DFT results

C49 titanium disilicide (No. 63), P in dilute solid solution by r²SCAN → solution energy of P relative to its pure element -0.13 eV, enthalpy of solution of P at saturation 0.91 eV, relaxation volume of the P solute -1.1 Å^3, ΔH_sol(saturation) − ΔH_sol(elemental reference) 1.04 eV